Relaxed structures from a DFT study of the gas-phase protolysis TaI5 + HN(CH3)2 → Ta(N(CH3)2)I4 + HI

They can include metastable forms and fragments. Learned potentials proposed many of the starting structures.

The reactants' complex (2 C, 7 H, 5 I, 1 N and 1 Ta atoms, singlet), relaxed in ωB97X-D3(BJ):
16
pbc="F F F"
Ta 1.617 0.265 0.848
I 3.881 0.656 2.06
I 2.469 0.887 -1.594
I 0.295 -0.429 3.089
I 0.762 2.795 1.19
I 2.003 -2.305 0.281
C -1.23 -1.284 -0.09
H -0.776 -1.86 -0.905
H -1.056 -1.808 0.856
H -2.313 -1.192 -0.268
N -0.61 0.06 -0.045
H -1.065 0.567 0.711
C -0.936 0.781 -1.297
H -2.028 0.815 -1.437
H -0.478 0.253 -2.143
H -0.538 1.801 -1.256

An intermediate (2 C, 7 H, 5 I, 1 N and 1 Ta atoms, singlet), relaxed in ωB97X-D3(BJ):
16
pbc="F F F"
Ta 1.276 0.707 1.208
I 2.788 1.566 3.174
I 1.07 0.382 -3.2
I -0.507 -0.105 2.968
I 1.177 2.897 -0.091
I 3.031 -0.761 0.085
C -0.431 -1.579 -0.264
H -0.937 -1.836 -1.206
H 0.521 -2.118 -0.224
H -1.054 -1.871 0.592
N -0.2 -0.113 -0.233
H 0.299 0.091 -1.172
C -1.514 0.562 -0.377
H -2.152 0.311 0.481
H -1.985 0.221 -1.311
H -1.383 1.647 -0.431
